First-principles data

At the BEEF-vdW on rev-vdW-DF2 geometries level, an ordered monolayer of the alcohol C4H10O (R-OH → RO* + H*, R = butyl, H* on a surface anion) on pristine (0001) face of the α polymorph of Al₂O₃ (3.41 molecules per nm², 2 per cell) (remark: this kind of calculation missed its lab check; such changes were mostly too negative; protons moved, so the layer isn't quite the equation's product; a surface atom has sunk, which raises the work function, and another form may be as low) shows a change in work function after coating, taken as the vacuum-level step with band bending neglected of -0.29 eV. At the one-shot HSE06 on r²SCAN+rVV10 orbitals and geometries level, an m-HfO₂ (-101) slab in vacuum (P21/c, 8 cation layers) (2×1 cell, bare) (remark: not checked against measurements; the k-mesh can miss a band edge) shows a χ (bulk CBM, two-surface average) of 2.03 eV. According to PBE0-D3(BJ)//ωB97X-D3(BJ), the gas-phase ion-pair formation e⁻ + GaMe2(NEt2) → GaMe2⁻ + NEt2⁺ (rearranged) + e⁻ (remark: not checked against measurements) has a 0 K thermochemical limit for the reaction of 7.51 eV. At the r²SCAN+rVV10 level, layered hexagonal Ga₀.₇₅Sc₀.₂₅N alloyed with Gd (2.08% of the cation sublattice), flat layers imposed (stress-free, one quasi-random Ga35Sc12GdN48 cell) shows an effective coordination number around N of 4.0 and an average bond length of N of 2.023 Å. At the r²SCAN on r²SCAN+rVV10 geometries level, C in place of N at the 180° domain wall on (10-10) in wurtzite AlN (the zigzag inversion boundary IDB*, at -2% biaxial strain across the polar axis, charge -1, one defect per 92 Å² of wall) (remark: not checked against measurements; uncorrected for its images' field, which can attract the wall) shows a defect binding energy at the domain wall, where positive values favor binding of 0.041 eV and an absolute energy difference between the two domains of 0.000 eV. According to optB88-vdW//rev-vdW-DF2, SiHN(C(CH₃)(NCH₃))(CH₃)* → SiN(C(CH₃)(NCH₃))(CH₃)* + H* on the Ni(111) surface (remark: the same calculation in rev-vdW-DF2 missed its lab check) has an activation energy (Ea) relative to the adsorbed reactant state of 0.49 eV. According to rev-vdW-DF2, the reaction SiHBr3* → SiBr3* + H* on Mo(110) (remark: this method missed its lab check; it probably has a faster way to split; the saddle is mainly another motion than the bond's breaking; further bonds break past the saddle) has an activation energy (Ea) relative to the adsorbed reactant state of 0.21 eV and an ETS − E(gas-phase reactant) of -0.80 eV. At the r²SCAN level, an In atom (bonded to 6 O; 2.59 Å from the defect) at an O vacancy holding two H (charge +2; as one H on metal and a hydroxyl; the missing O was bonded to 2 In and 1 Ga; nearest metals Ga at 1.7 Å, In at 2.1 Å, Zn at 3.2 Å, In at 3.3 Å and Zn at 3.4 Å) in amorphous In-Ga-Zn-O (In:Ga:Zn = 5:1:6) (remark: such values missed their lab check, which had only other elements; a learned potential made the glass) shows a ¹¹⁵In NMR quadrupolar coupling parameter C_Q of -173 MHz and an asymmetry parameter η of the electric field gradient tensor of 0.42. According to CCSD(T)//ωB97X-D3(BJ), e + N₂H → N + NH+ + 2e (dissociative ionization, gas phase) (parent molecule: diazenyl radical) (remark: not checked against measurements; a ground state's spin is unsure; spin-contaminated; the neutral has a lower form) has a 0 K thermochemical limit for the reaction of 19.32 eV. According to scalar-relativistic ωB97M-V, a free pair of neutral neon and bismuth atoms (lowest electronic state found, relative to the separate atoms) (remark: not checked against measurements; lacks spin-orbit coupling, which matters here) has an interaction energy ΔE_int at 2.6 Å of 0.441 eV, an interaction energy ΔE_int at 2.8 Å of 0.232 eV, an interaction energy ΔE_int at 3 Å of 0.120 eV, an interaction energy ΔE_int at 3.25 Å of 0.050 eV and an interaction energy ΔE_int at 3.5 Å of 0.019 eV. According to r²SCAN, ZrSi2-type HfSi₂ (r2SCAN structure, axes c < a < b) has a specific Sharvin conductance, (001) plane of 0.409 ×10¹⁵ S/m², a specific Sharvin conductance, (100) plane of 0.356 ×10¹⁵ S/m², a specific Sharvin conductance, (010) plane of 0.221 ×10¹⁵ S/m², a specific Sharvin conductance, (110) plane of 0.351 ×10¹⁵ S/m², a specific Sharvin conductance, (101) plane of 0.379 ×10¹⁵ S/m² and a specific Sharvin conductance, (011) plane of 0.402 ×10¹⁵ S/m². At the HSE06 (partly with r²SCAN force constants) + T-matrix and Boltzmann transport level, Li on the Ga site (Li_Ga) in beta-Ga₂O₃ in No. 12 (tetrahedral Ga site, charge -2, no free-carrier scattering, 1e20 defects/cm³, averaged over directions) (remark: the same calculation in r2SCAN missed its lab check on dopants that give free carriers; the defect's scattering is probably a little low; the change in the bonds probably reaches beyond the atoms calculated) shows a LTC at room temperature with the defect modelled solely by changes in interatomic force constants of 14.0 W m-1 K-1.